{"formula": "pseudomorphic Fe film on Rh(111)", "xc": "GGA-PBEsol", "remark": "the same calculation in r2SCAN+rVV10 missed its lab check on wetting; a layer relaxed to another structure in this method", "energy change per atom on transferring metal from its unstrained bulk to monolayer 2 [eV]": 0.12, "energy change per atom on transferring metal from its unstrained bulk to monolayer 3 [eV]": 0.22}
{"formula": "pseudomorphic Pb film on Mg(0001)", "xc": "RPBE", "remark": "the same calculation in r2SCAN+rVV10 missed its lab check on wetting; a layer relaxed to another structure in this method", "energy change per atom on transferring metal from its unstrained bulk to monolayer 2 [eV]": 0.28, "energy change per atom on transferring metal from its unstrained bulk to monolayer 3 [eV]": 0.21}